DFT results

Calculations on a Ga atom (neighbours O at 1.83 and 1.91 Å; H at 1.56 Å; nearest metal Ga at 2.70 Å; 1.12 Å from the defect) at an O vacancy holding one H (charge 0; as H on metal; the missing O was bonded to 3 Ga; nearest metals Ga at 1.1 Å, Ga at 1.8 Å, Ga at 3.0 Å, Ga at 3.5 Å and Ga at 3.7 Å) in non-crystalline Ga2O3 with HSE06 on r²SCAN geometries (remark: a learned potential made the glass; this form is never the stable one in HSE06) yield a spin-up minus spin-down s-electron count in the atomic PAW sphere of 0.007 electrons, a p-orbital spin population in the atom's PAW sphere of 0.115 electrons and an atomic d spin population ρd within the PAW radius of 0.020 electrons.
With PBEsol ΔSCF on r²SCAN+rVV10 geometries, we obtain for a Cl atom (in Cl3Zr; bonded to Zr; one of 3 alike) of reacted ZrCl4 (split into Cl3Zr (on O) and Cl (on Si)) on dehydrated amorphous SiO2 with strained, exposed Si sites and 1.4 free OH/nm² (at a coverage of 0.69/nm²) (remark: not checked against measurements; one small patch, and a learned potential made the glass; the surface is metastable, as it has a lower form; other products may be lower) a chemical shift ΔEb of the chlorine 2p3/2 binding energy relative to chlorine bonded to zirconium in ZrCl4 vapour of -0.80 eV.
Calculations on an In atom (neighbours O at 2.04, 2.08, 2.19, 2.21 and 2.23 Å; nearest metal Ga at 3.11 Å; 4.12 Å from the defect) at interstitial H (charge 0; as H on metal; nearest metals Zn at 1.7 Å, In at 2.2 Å, In at 2.8 Å, In at 3.0 Å and Ga at 3.2 Å) in a-InGaZnO (In:Ga:Zn = 10:1:1) with r²SCAN (remark: a learned potential made the glass; the structure isn't a minimum in HSE06; this method's Ga and In couplings were 30 to 70% too small in two measured radicals; the isotropic part lacks core polarization; this form is never the stable one in HSE06) yield a Fermi contact term for ¹¹⁵In of -87.8 MHz, a principal hyperfine parameter Aii of ¹¹⁵In (smallest in magnitude) of -81.8 MHz, a second-strongest principal hyperfine coupling to the indium-115 nucleus of -89.6 MHz and a ¹¹⁵In HFCC (largest-magnitude principal component) of -92.0 MHz.
With rev-vdW-DF2, we obtain for AlH(CH3)Cl adsorbed on Al-terminated γ-TiAl(110) a ΔE_ZPE,ads of 0.03 eV, a Bader charge on the adsorbate (net) of -1.03 e, a work function shift on adsorption at 1 adsorbate per 1.37 nm² of 0.27 eV and a top harmonic vibrational frequency of the adsorbed species of 3004 cm⁻¹.
Calculations on the gas-phase dissociation W(CO)5(OH2) → W(CO)5 + H2O with ωB97M-V//ωB97X-D3(BJ) (remark: not checked against measurements) yield an energy required to break the bond at T = 0 K of 0.90 eV.
With rev-vdW-DF2, we obtain for an antiparallel bilayer of CdI2-type ZnCl2 on H-MoTe2 in AbA BaC stacking (sites lettered from the bottom, anions in capitals, strained to a common lattice) (remark: not checked against measurements) an out-of-plane potential difference (top minus bottom, in vacuum) of 124.1 mV, an interlayer shear phonon frequency with the layers treated as rigid of 15.3 cm⁻¹ and a wavenumber of the rigid-layer breathing mode of 30.6 cm⁻¹.
With ωB97M-V/SMD//B3LYP-D4 with no outer waters, we obtain for aqueous [Ru(C2H3O2)(H2O)5]²⁺ (octahedral, doublet, ligand bound by 1 carboxyl O; ligand, in any protonation state: acetate) a partial charge on Ru from IAO population analysis of 1.41 e, an intrinsic atomic orbital charge on the acetate ligand of -0.49 e, an IAO charge per coordinated H2O (avg.) of 0.22 e, an IAO partial charge of the most positively charged hydrogen atom of 0.455 e and a net spin population (α − β) on Ru of 0.91.
With r²SCAN+rVV10, we obtain for the ligand transfer F* + GeCl4 → Cl* + GeFCl3, which hands Cl to a top Hf atom (originally bonded to 6 F) on HfF4(100) (1.52 nm² slab cell) a zero-point vibrational energy correction to the barrier from the adsorbed state of 0.00 eV, a ZPE(TS) − ZPE(separated reactants) of 0.02 eV, a ZPE contribution to the adsorption energy of the unreacted adsorbed state of 0.03 eV and a zero-point energy correction to the reaction energy, from separated reactants to separated products of 0.00 eV.
Calculations on Co migration by the vacancy mechanism in NiAl in Pm-3m (on Ni's site, paired with a vacancy of Ni, rich limits set by the pure elements or spontaneous vacancies, ignoring other compounds) with r²SCAN (remark: this method missed its lab check; an upper bound; diffusion in real samples may be far faster) yield a diffusion activation energy at the equilibrium vacancy concentration under Ni-rich conditions of 4.22 eV and a diffusion activation energy at the equilibrium vacancy concentration under Al-rich conditions of 3.16 eV.
Calculations on the aqueous conversion of [VF(H2O)5]²⁺ (octahedral, triplet) to [VF(H2O)6]²⁺ (capped trigonal prismatic, triplet) (balancing H2O in the liquid state) with LC-ωPBE-D3(BJ)/SMD//B3LYP-D4 with no outer waters (remark: not checked against measurements) yield a ΔG°(25 °C) of 44.2 kJ mol⁻¹.
With HSE06 on r²SCAN geometries, we obtain for an O atom (bonded to 1 In, 1 Ga and 2 Zn at 1.87 to 2.20 Å) in melt-quenched amorphous InGaZnO4 (quench rate 3 K/ps) (defect-free quenched configuration #7) (remark: such values missed their lab check; a learned potential made the glass) a nuclear quadrupole coupling constant C_Q of ¹⁷O of -2.95 MHz.
Calculations on interstitial O in amorphous In-Ga-Zn oxide (In:Ga:Zn = 2:3:1) (at a site where it rests at charge 0 as a peroxide ion, with O bonded to Ga at 1.93 Å, In at 2.18 Å, In at 2.41 Å, and O bonded to Ga at 2.04 Å, Ga at 2.25 Å) with r²SCAN (remark: a learned potential made the glass; not checked against measurements, and a related check on crystals missed; a single hole may be bound too weakly; one site in one model) yield a (0/1-) thermodynamic transition level below the conduction band edge of 0.97 eV, a (1-/2-) thermodynamic transition level below the conduction band edge of 1.16 eV, a (0/1-) thermodynamic transition level above the valence band edge of 0.63 eV and a (1-/2-) thermodynamic transition level above the valence band edge of 0.44 eV.
Calculations on O interstitial at a basal ⟨a⟩ edge dislocation in hexagonal Ru (ruthenium metal) in P63/mmc (b = 1/3⟨11-20⟩, line direction ⟨1-100⟩, slip plane (0001), one defect per 9.3 Å of dislocation line) with GGA-PBEsol yield a shortest bond length of O at the dislocation core of 1.96 Å, a Löwdin Q(O), core site of -0.57 e, a core-centre distance of the minimum-energy site of 1.8 Å and a ΔV/V (Voronoi) of its most favorable site in the clean core of 6.4 %.
With DD-r²SCAN, we obtain for Ge on C's site next to a vacancy of C in C in Fd-3m (net spin 2 μB at charge 0 and 1 μB at charge -1) (remark: such values missed their lab check) an emission FWHM at 0 K for electron capture in charge state 0 of 0.19 eV and a PL band width W(0 K) for hole capture by the -1 state of 0.19 eV.
With ωB97M-V//ωB97X-D3(BJ), we obtain for the gas-phase dissociation Al(allyl)⁺ (rearranged) → Al + allyl⁺ (remark: not checked against measurements) a ΔE_diss(0 K) of 3.25 eV.
Calculations on the reaction [C5H7O2]* + Hf(NEtMe)4 → NEtMe* + [C5H7O2]Hf(NEtMe)3* (Hf(NEtMe)4 = tetrakis(ethylmethylamido)hafnium) at a full inhibitor layer of acetylacetone (enol) (bound by Hacac + OH* → C5H7O2* + H2O; 3.3 per nm²), less one molecule per cell, on amorphous HfO2 surface bearing 6.7 OH groups per nm² (in-plane cell area 1.19 nm²) with HSE06-D3(BJ)//r²SCAN+rVV10 (remark: not checked against measurements; from a constrained structure, not a true saddle; one patch of a glass that a learned potential made) yield an ETS relative to the separated reactants of 1.39 eV.
Calculations on the gas-phase reaction PtMe2(cod) + HF → PtMeF(cod) + CH4 (cod: 1,5-cyclooctadiene) with transition-state theory on ωB97M-V//PBE0-D3(BJ) (remark: not checked against measurements; the barrier from the reactants' complex may be much higher) yield a decadic logarithm of the rate per molecule (s⁻¹) at T = 200 °C with 100 Pa of the co-reactant of -6.5, a decadic logarithm of the rate per molecule (s⁻¹) at T = 300 °C with 100 Pa of the co-reactant of -4.9 and a decadic logarithm of the rate per molecule (s⁻¹) at T = 400 °C with 100 Pa of the co-reactant of -3.7.
Calculations on the reaction SiH4* → SiH3* + H* on Ni/Si-terminated NiSi(111) with harmonic transition-state theory on RPBE//rev-vdW-DF2 (remark: the saddle is mainly another motion than the bond's breaking; the reactant is unbound in this method, so this means little) yield a base-10 logarithm of the forward reaction rate constant in s⁻¹ at 200 °C of 8.8, a base-10 logarithm of the forward reaction rate constant in s⁻¹ at 300 °C of 9.2 and a base-10 logarithm of the forward reaction rate constant in s⁻¹ at 400 °C of 9.5.
With ωB97M-V//ωB97X-D3(BJ), we obtain for the polar dissociation of an isolated LaBr2 molecule to LaBr⁺ and Br⁻ by electron impact (remark: not checked against measurements) a 0 K thermochemical limit for the reaction of 6.85 eV.
Calculations on the aqueous cleavage of the Si-O bond of Si((CH2)3NH2)(OH)2-OSiH3 (a cluster model of a low-k film or a silane's monolayer) by HF with H3O⁺ (1 M pre-complexed etchant, +3 explicit H2O, associative route) with PBE0-D3(BJ)/SMD//B3LYP-D4 (remark: this method missed its lab check) yield a G_rel of the reactant complex (RC) at 25 °C, with the infinitely separated reactants set to zero of -41.4 kJ mol⁻¹, a Gibbs free energy change at 25 °C from the separated reactants to transition state 1 (Si-F bond-forming step) of 6.5 kJ mol⁻¹, a Gibbs free energy at 25 °C of adduct intermediate Int1 referenced to the infinitely separated reactants of -2.3 kJ mol⁻¹, a ΔG(IM2) relative to isolated reactants (adduct, T = 25 °C) of -13.6 kJ mol⁻¹, a G(TS3, Si-O breaking) − ΣG(isolated reactants) at 25 °C of -7.9 kJ mol⁻¹ and a relative Gibbs energy of the post-reaction complex (25 °C, separated reactants as zero) of -47.1 kJ mol⁻¹.
Calculations on HCl attack on a Ge(OH)3-OGe(OH)3 cluster representing GeO2 with Ge–O bond rupture in aqueous medium (1 M pre-complexed etchant, +3 explicit H2O, associative route) with LC-ωPBE-D3(BJ)/SMD//B3LYP-D4 (remark: this method missed its lab check; the change with temperature is unreliable) yield a log10 of the Eyring rate constant per bond (s⁻¹) at 80 °C and 1 M preassociated etchant of 7.0.
With LAK on r²SCAN geometries, we obtain for an In atom (neighbours O at 2.07, 2.10, 2.15, 2.15 and 2.23 Å; nearest metal Zn at 2.94 Å; 2.32 Å from the defect) at an O vacancy (charge +2; the missing O was bonded to 3 In and 1 Ga; nearest metals In at 2.3 Å, In at 2.3 Å, Ga at 2.5 Å, In at 2.6 Å and In at 3.4 Å) in a-InGaZnO (In:Ga:Zn = 5:1:3) (remark: such values missed their lab check, which had only other elements; a learned potential made the glass) a ¹¹⁵In nuclear quadrupole coupling constant (C_Q) of 316 MHz and a η (EFG) of 0.85.
Calculations on an O atom (bonded to C, and to Ga of the surface) of intact adsorbed acetic acid on bare, unpassivated (110) GaAs (at a coverage of 0.74/nm²) with PBEsol ΔSCF on r²SCAN+rVV10 geometries (remark: not checked against measurements; less sure, as electrons probably drifted into a level that the hole pulls down) yield a chemical shift ΔEb of the oxygen 1s binding energy relative to oxygen bonded to carbon in AcOH vapour of -0.41 eV.
With r²SCAN + T-matrix and Boltzmann transport, we obtain for an In_B center in zincblende boron phosphide in F-43m (charge state 0, 1×10²⁰ defects per cm³) (remark: this method missed its lab check) an average phonon-defect relaxation rate 1/τ at 1.5 THz, mass mismatch only of 0.47 ns⁻¹, an average phonon-defect relaxation rate 1/τ at 2 THz, mass mismatch only of 1.8 ns⁻¹, an average phonon-defect relaxation rate 1/τ at 3 THz, mass mismatch only of 18 ns⁻¹, an average phonon-defect relaxation rate 1/τ at 4 THz, mass mismatch only of 220 ns⁻¹, an average phonon-defect relaxation rate 1/τ at 6 THz, mass mismatch only of 130 ns⁻¹ and an average phonon-defect relaxation rate 1/τ at 8 THz, mass mismatch only of 77 ns⁻¹.
With r²SCAN, we obtain for a Zn atom (bonded to 4 O; 3.90 Å from the defect) at an O vacancy (charge 0; the missing O was bonded to 1 Ga and 2 Zn; nearest metals Zn at 1.4 Å, Ga at 1.5 Å, Zn at 2.2 Å, Ga at 3.2 Å and Ga at 3.5 Å) in amorphous Ga-Zn-O with Ga:Zn = 1:2 (remark: such values missed their lab check; a learned potential made the glass) a ⁶⁷Zn NMR quadrupolar coupling parameter C_Q of 30.3 MHz and a η (EFG) of 0.52.
With r²SCAN+rVV10//rev-vdW-DF2, we obtain for the reaction Al(CH3CH(CH2)CH3)I2* → AlI2* + CH3CH(CH2)CH3* on Al-terminated Al3Ta(110) (remark: this method puts whole depositions too far uphill) a reaction energy at infinite separation of the adsorbed species of 0.52 eV.
With detailed balance with unit sticking on RPBE//rev-vdW-DF2, we obtain for CH2NH on the Mo/Si-terminated (110) surface of tetragonal MoSi2 (remark: the same calculation in rev-vdW-DF2 missed its lab check on binding energies) a desorption rate constant at 200 °C, log10(k/s⁻¹) of 5.5, a desorption rate constant at 300 °C, log10(k/s⁻¹) of 7.7 and a desorption rate constant at 400 °C, log10(k/s⁻¹) of 9.2.
Calculations on the gas-phase dissociation MoCp2Br⁻ → MoCp2⁻ + Br with ωB97M-V//ωB97X-D3(BJ) (remark: not checked against measurements) yield a ΔE_diss(0 K) of 3.54 eV.
Calculations on the aqueous conversion of [Ti(OH)4(H2O)2] and C5H9NO2 into [Ti(C5H8NO2)(OH)3(H2O)] with elimination of 2 H2O (ligand, in any protonation state: L-prolinate) with ωB97M-V/SMD//B3LYP-D4 with no outer waters (remark: not checked against measurements, and ωB97M-V/SMD's mean absolute error on binding constants is 8.1 log units) yield a decadic logarithm of Keq at 25 °C of 7.2 and a ΔrG⦵(25 °C) of -41.3 kJ mol⁻¹.
With PBE0-D3(BJ)//ωB97X-D3(BJ), we obtain for the gas-phase ion-pair formation e⁻ + SiOClBr → SiOBr⁺ + Cl⁻ + e⁻ (remark: not checked against measurements) a 0 K thermochemical limit for the reaction of 9.85 eV.
Calculations on gaseous ZnO (name: zinc monoxide) with PBE0-D3(BJ)//ωB97X-D3(BJ) (remark: not checked against measurements) yield a vertical photodetachment energy of the anion of 2.12 eV.
Calculations on Mn at the Σ27 (115)[1-10] symmetric tilt grain boundary in fcc Cu (substituted for Cu, areal solute concentration 3.01 atoms/nm²) with r²SCAN + Landauer transport (remark: this method missed its lab check on pure metals' clean boundaries; may depend on the cell's size; what a magnetic solute adds depends strongly on the functional; may not be converged; the boundary changed form in its last relaxation) yield a RA_↑ of 0.258 fΩ m² and a RA of the spin-down channel alone of 0.558 fΩ m².